First-principles data

## WReO₆ [P4/mmm], under 3 GPa
LDA results
density of states within about 0.2 eV of the Fermi level: 0.162 states/eV per atom

## NbW₃ [Fm3̄m]
PBE results
bulk modulus: 272 GPa

## AuFeZr2F11 [C2/m]
PBE+U results
energy of formation: -3.31 eV per atom

## NaCrTeS₄ [P2/m], uniaxially strained by -3% along [010]
PBE results
computed band gap: 0.63 eV

## Zn [Fm3̄m]
SCAN results
density of states within about 0.2 eV of the Fermi level: 0.294 states/eV per atom

## La₂FeAlO₆ [I4/m], (110) biaxial strain, ε = +3%
MACE-MPA-0 (machine-learned potential) results
volume: 12.2 Å³ per atom

## HfTiV₂O₈ [Pm]
PBE results
largest spin moment on one atom: 1.016 μB

## LiAlPtSn [F-43m]
LDA results
elastic constant C44: 33.04 GPa
Poisson's ratio (Hill average): 0.415
longitudinal speed of sound in a polycrystal: 3.933 km/s
transverse speed of sound in a polycrystal: 1.501 km/s
elastic Debye temperature: 202.0 K

## CdHgSTe [P2], (100) biaxial strain, ε = +3%
HSE06@PBE results
computed smallest direct gap: 0.880 eV

## Sc2GaAlO6 [R3]
PBE results
computed smallest direct gap: 4.486 eV

## CdAg2Sn [F-43m]
PBEsol results
energy of formation: 0.08 eV per atom

## AlBN₂ [Pmm2], under 3 GPa
r²SCAN results
computed smallest direct gap: 3.555 eV

## Ba2ZrFeO6 [Fm-3m], at 12 GPa
PBE results
shortest distance from Zr to its first shell of neighbours: 2.070 Å
longest distance from Zr to its first shell of neighbours: 2.070 Å

## AuLi₂AsSe₄ [P4̄2m], in the AuLi₂AsS₄ lattice
HSE06 results
remark: doubtful: the step to a band edge, which was taken from another method's bands, may not hold here
computed band gap: 0.70 eV

## GeTe, sheet
PBEsol results
lowest optical phonon at the zone centre (negative if imaginary): 51.35 cm⁻¹

## LaNiBN [P4/nmm], (100) biaxial strain, ε = +3%
PBEsol results
computed band gap: 0.00 eV
expt.: unstrained LaNiBN (P4/nmm): band gap = 0 eV (a metal, no gap)